First-principles data

## bare W(110) versus amorphous Si3N4 with 4.3 NH2 and 4.3 NH per nm², initial uptake of MoCl5 after the inhibitor benzaldehyde (100 Pa; a layer with a one-molecule gap in each cell wherever it stays), precursor at 10 Pa
transition-state theory on optB88-vdW//r²SCAN+rVV10 (no better than guessing on published processes) results
remark: r2SCAN+rVV10 missed its lab check on sticking probabilities; first steps on ideal surfaces, not a film's selectivity; one patch of a glass that a learned potential made; the slab has a lower form; this approach missed its lab check on selectivity; uptake on Si3N4 may be too high; uptake on W(110) may be too high
log10 of the uptake rate on W(110) over that on Si3N4 (250 °C): 0.0
log10 of the uptake rate on W(110) over that on Si3N4 (400 °C): 0.0
log10 of the uptake rate on W(110) over that on Si3N4 (550 °C): 0.4

## reaction tmm* + O* → CH2C(CH)CH2* + OH* on Ru(0001), tmm: trimethylenemethane
harmonic transition-state theory on optB88-vdW//rev-vdW-DF2 results
remark: the same calculation in rev-vdW-DF2 missed its lab check on barriers
log10 of the forward rate constant in s⁻¹ (200 °C, per site at unit coverages): -6.5
log10 of the forward rate constant in s⁻¹ (300 °C, per site at unit coverages): -3.0
log10 of the forward rate constant in s⁻¹ (400 °C, per site at unit coverages): -0.6
log10 of the backward rate constant in s⁻¹ (300 °C, per site at unit coverages): 5.1

## gas-phase reaction [ZnH(SMe)]2 → 2 ZnH(SMe)
a collision-limit estimate on ωB97M(2)//PBE0-D3(BJ) results
remark: not checked against measurements
log10 of an upper bound on the high-pressure rate constant in s⁻¹ (200 °C): 5.8
log10 of an upper bound on the high-pressure rate constant in s⁻¹ (300 °C): 8.1
log10 of an upper bound on the high-pressure rate constant in s⁻¹ (400 °C): 9.6

## gaseous NbO(NH2)⁻, quartet, anion of: amidooxoniobium
B2GP-PLYP-D3(BJ)//ωB97X-D3(BJ) results
remark: the doublet is spin-contaminated, so the true gap may differ much; a ground state's spin is unsure
electronic energy of the doublet relative to the quartet: 0.07 eV

## rutile-structured TiO2, I-4 phase, (001) film epitaxially constrained to the MoO2 lattice, ideal rutile frame with a ≤ b
LDA results
remark: not checked against measurements
lattice constant a: 4.814 Å
lattice constant b: 4.814 Å
lattice constant c: 2.848 Å
volume per formula unit: 33.00 Å³

## ion-pair production in the gas phase (e + GaCl2(NH2) → GaCl2⁺ + NH2⁻ + e)
PBE0-D3(BJ)//ωB97X-D3(BJ) results
remark: not checked against measurements
thermochemical threshold energy at 0 K: 11.18 eV

## otherwise H-covered Si(001)-2×1, with one Sb atom in the nearest like top site that isn't bonded to the site, reaction SiHCl3(g) → SiHCl2* + Cl* (dissociative adsorption) at the two atoms of one dimer (bare Si and bare Si), no H on Sb, 2.36 nm² cell
r²SCAN+rVV10 results
remark: this method missed its lab check on barriers
activation barrier (from the adsorbed state): 0.18 eV
transition-state energy (relative to the separated reactants): -0.21 eV
reverse barrier: 2.23 eV
overall barrier (largest rise from any state to a later one): 0.18 eV

## gaseous IrMe(CO)2, name: dicarbonyl(methyl)iridium
ωB97X-D3(BJ) results
shortest Ir-C distance (center to ligand): 1.788 Å
longest Ir-C distance (center to ligand): 2.062 Å
smallest C-Ir-C angle: 91 degrees
largest C-Ir-C angle: 171 degrees